Task: estimate the DFT-PBEsol result for Al5P2As2Sb in Imm2, No. 44 (P = 2 GPa).
Answer: computed smallest direct gap 0.889 eV

Task: estimate the hybrid DFT (HSE06) result for ordered SrS0.25Se0.75 in Pmmm, No. 47 (keeping the Ba4SSe3 lattice).
Answer: computed smallest direct gap 3.183 eV

Q: What does hybrid DFT (HSE06) give for Sr4Se2BrCl3 in Cm?
A: The computed smallest direct gap is 4.501 eV.

Task: estimate the hybrid DFT (HSE06) result for LiCuAl2Se4 in I-4, No. 82.
Answer: computed smallest direct gap 2.994 eV

Q: What does DFT-PBEsol give for Ag2CaSnS4 in I-42m, No. 121?
A: The computed smallest direct gap is 0.962 eV.

Q: What does PBE0 give for ZrPtPb in F-43m (on the lattice of ZrPtSn)?
A: The computed smallest direct gap is 2.737 eV.

Task: estimate the hybrid DFT (HSE06) result for Ba2Sc2O5 in P4/mmm.
Answer: computed smallest direct gap 2.957 eV

Q: What does hybrid DFT (HSE06) give for MgAg2SnTe4 in I-4, No. 82?
A: The computed smallest direct gap is 1.131 eV.